amorphous InGaZnO4, In atom (with a share of the trapped electrons; neighbours O at 2.12, 2.15 and 2.19 Å; nearest metal Zn at 2.63 Å; 3.6 Å from the defect) at interstitial H (charge -1; as a hydroxyl; nearest metals Ga at 2.2 Å, Zn at 2.4 Å, Ga at 2.4 Å, In at 2.9 Å and Ga at 3.0 Å); LAK ΔSCF on r²SCAN geometries (remark: not checked against measurements; a learned potential made the glass; metals trap two of the electrons, and in HSE06 such forms are almost never as stable as charge +1; includes a lasting rearrangement of the glass; without the cell's charged background, about 0.2 eV higher per unit of positive charge); In 3d XPS binding energy shift vs. the mean over In atoms in the defect-free film -0.43 eV